| Compound | Symmetry | Case | Theory | Remark | Result |
|---|---|---|---|---|---|
| cubic ReO3 | - | - | GGA-PBEsol | - | D(E) averaged from about 0.4 eV below to about 0.4 eV above EF 0.214 states/eV per atom |
| (11-20) InSbTe2 surface | R3m | 6.4 Å film | GGA-PBEsol | - | surface formation energy 0.35 J m⁻² |
| Nb4Co2Ag | Cmmm | - | PET-OMat-S (machine-learned potential) | - | B0 174 GPa |
| MgLa3Al2 | P4/mmm | Ni_Al, 1 in 8 | HSE | - | D(E) averaged from about 0.4 eV below to about 0.4 eV above EF 0.580 states/eV per atom |
| Ba2GaSnAs | P-1 | neutral v_Ba (10-fold site), 30-atom cell, from the pure elements | r²SCAN | doubtful: a label or description may not fit the structure that was computed | ΔEf 4.31 eV |
| Cu2MnSbS4 | I-42m | neutral v_Sb, 32-atom cell, from the pure elements | r²SCAN | - | ΔEf 1.52 eV |
| BaCaGeS4 | P2_1/m | neutral v_Ca, 56-atom cell | HSE | - | calculated width of the largest electronic gap close to EF 3.385 eV |
| La2CuZn4Al3 | P-4m2 | neutral v_Zn (site 3 of 3), 30-atom cell | r2SCAN+SOC | - | D(E) averaged from about 0.4 eV below to about 0.4 eV above EF 0.486 states/eV per atom |
| (110) TaO2 surface | I4_1/a | 10.2 Å film | r²SCAN | - | D(E) averaged from about 0.2 eV below to about 0.2 eV above EF 0.225 states/eV per atom |
| NiCuAl2 | R3m | - | GGA-PBEsol | - | D(E) averaged from about 0.2 eV below to about 0.2 eV above EF 0.453 states/eV per atom; Fermi velocity averaged over the Fermi surface 5.223 10⁵ m/s; GH 54.01 GPa; Hill Young's modulus EH 141.7 GPa; stiffness matrix element C11 181.5 GPa; stiffness matrix element C12 96.66 GPa |
| Ni2AuGa | P4/mmm | neutral v_Au, 32-atom cell, from the pure elements | optB88-vdW | doubtful: it includes the strain energy of another functional's geometry | ΔEf 1.07 eV |
| Cs2HgF6 | Fm-3m | neutral v_F, 36-atom cell | r²SCAN | - | D(E) averaged from about 0.4 eV below to about 0.4 eV above EF 0.590 states/eV per atom |